Compound, Symmetry, System, Theory, Remark, Result
ZnAl₄S₇, Pmn2₁, at 300 K, r²SCAN+rVV10, -, 50% quantile of the κ_L-weighted phonon frequency distribution 39 cm^-1; 90% quantile of the κ_L-weighted phonon frequency distribution 163 cm^-1
HgCdTe₂, Pnma, -, r²SCAN and r²SCAN+rVV10, -, optical dielectric constant 7.66; ε_ion 3.38; n 2.77; refractive index anisotropy (Δn) 0.502; reflectivity below the band gap 0.220; electronic polarizability α_e 26.4 Å³ per formula unit
ordered CaTe₀.₂Se₀.₈, I4/m, -, r²SCAN+rVV10, -, specific heat at constant volume at 298 K 0.370 kJ/(kg K)
BaLaAuTe₂Se, Cmcm, p-type conduction, r²SCAN with spin–orbit coupling, "The undoped crystal's own electrons and holes change the coefficient by 10 μV/K or more up to 10¹⁸ per cm³ at 900 K, and the second set's often at heavier doping and lower temperature too. Those values hang on the gap, and on giving electrons and holes the same relaxation time. r2SCAN usually makes a gap too narrow. HSE06 gives these bands a gap of 1.31 eV", maximum PF/τ at 300 K 3.8 ×10¹⁰ W/(m K² s); maximum PF/τ at 600 K 12 ×10¹⁰ W/(m K² s); maximum PF/τ at 900 K 22 ×10¹⁰ W/(m K² s)
PdS2, C2/m, at 600 K, r²SCAN+rVV10, -, median heat-carrier MFP 18 nm; median group velocity of heat-carrying phonons 2.6 km/s; median τ of heat-carrying phonons 5.6 ps
ZrSi2, Cmcm, -, r2SCAN meta-GGA, -, Zr root mean square displacement (1D RMSD) at 298 K 0.056 Å; Si root mean square displacement (1D RMSD) at 298 K 0.070 Å
Mn₃PSe₈, R3̄m, -, r²SCAN+rVV10, -, average vibrational frequency of the manganese atoms 227 cm^-1; average vibrational frequency of the phosphorus atoms 261 cm^-1; average vibrational frequency of the selenium atoms 148 cm^-1
Pt5GaP, P4/mmm, -, HSE06 with spin–orbit coupling, -, number density of carriers of each sign without doping at 300 K 1.2e+21 cm⁻³; number density of carriers of each sign without doping at 600 K 1.2e+21 cm⁻³; number density of carriers of each sign without doping at 900 K 1.3e+21 cm⁻³
BaAsF, Cmcm, -, r²SCAN with spin–orbit coupling, "The undoped crystal's own electrons and holes change the coefficient by 10 μV/K or more up to 10²⁰ per cm³ at 300 K, up to 10²¹ at 600 K and up to 10²¹ at 900 K, and the second set's often at heavier doping and lower temperature too. Those values, of which some even have their sign reversed, hang on the overlap, and on giving electrons and holes the same relaxation time. r2SCAN can close a real gap. HSE06 gives these bands no gap", intrinsic σ/τ along c at 300 K 560 ×10¹⁸ per Ω m s; intrinsic σ/τ along c at 600 K 580 ×10¹⁸ per Ω m s; intrinsic σ/τ along c at 900 K 570 ×10¹⁸ per Ω m s
YScIn₂O₆, R3, -, r2SCAN meta-GGA, signs depend on the cell's orientation, "piezoelectric polarisation per unit strain, e11 -0.25 C/m2; piezoelectric polarisation per unit strain, e14 0.04 C/m2; piezoelectric polarisation per unit strain, e15 0.04 C/m2; piezoelectric polarisation per unit strain, e22 0.03 C/m2; piezoelectric polarisation per unit strain, e31 -0.33 C/m2; piezoelectric polarisation per unit strain, e33 -0.29 C/m2"
MgNiGeO₄, Imma, -, r²SCAN+U, -, root mean square displacement (RMSD) of Ge along the crystallographic a axis at 298 K 0.053 Å; root-mean-square displacement of germanium atoms along b at 298 K 0.054 Å; u_rms of Ge along c at 298 K 0.054 Å; root mean square displacement (RMSD) of O along the crystallographic a axis at 298 K 0.066 Å; root-mean-square displacement of oxygen atoms along b at 298 K 0.067 Å; u_rms of O along c at 298 K 0.067 Å
CuRhSnS₄, Imma, at 600 K, r2SCAN meta-GGA, -, phonon frequency below which 50% of the heat is carried for a grain size of 100 nm 56 cm^-1; phonon frequency below which 90% of the heat is carried for a grain size of 100 nm 146 cm^-1